Simulation summary

We ran RPBE//rev-vdW-DF2 on the reaction HI* → H* + I* on Mo(110) precovered with 2.3 (Cp) per nm² (1.75 nm² cell) (remark: the saddle is mainly another motion than the bond's breaking) and found that its activation barrier from the adsorbed reactant is 0.08 eV and its reverse activation barrier from the separately adsorbed products is 2.53 eV. When the reaction Ru(C6H6)(tmm)* → Ru(cyclo[CCHCHCHCHCH])(tmm)* + H* on Ru(0001) precovered with 7.5 CO per nm² (1.59 nm² cell, tmm: trimethylenemethane) is calculated with optB88-vdW//rev-vdW-DF2 (remark: the same calculation in rev-vdW-DF2 missed its lab check on clean surfaces' barriers), the activation barrier from the adsorbed reactant is 0.87 eV and the energy of the transition state less that on the clean surface, both relative to the gas is 0.05 eV. When the reaction SiH2Cl2* → SiHCl2* + H* on Si-terminated IrSi(011) (axes b < a < c) precovered with 2.5 CH2CHCH2 per nm² (1.57 nm² cell) is calculated with rev-vdW-DF2 (remark: this method missed its lab check on clean surfaces' barriers), the activation barrier from the adsorbed reactant is 0.72 eV, the reverse activation barrier from the separately adsorbed products is 2.20 eV, the energy of the transition state relative to the gas-phase reactant is 0.35 eV and the energy of the transition state less that on the clean surface, both relative to the gas is 0.75 eV. We ran RPBE//rev-vdW-DF2 on CH₃O_ads → HCHO_ads + H_ads on aluminum-terminated NiAl(100) and found that its activation barrier from the adsorbed reactant is 1.41 eV.